the reaction Ti(N(CH3)2)2Cp(NH)* → Ti(HN(CH3)2)(N(CH3)2)CpN* on N/Ti-terminated TiN(100) by harmonic transition-state theory on rev-vdW-DF2 (remark: this method missed its lab check on barriers; a much lower path may exist) → log₁₀ of the forward rate constant kf (s⁻¹) at 200 °C -5.3, log₁₀ of the forward rate constant kf (s⁻¹) at 300 °C -1.6, log₁₀ of the forward rate constant kf (s⁻¹) at 400 °C 1.0, common logarithm of the rate constant of the back reaction in s⁻¹ at 300 °C 7.1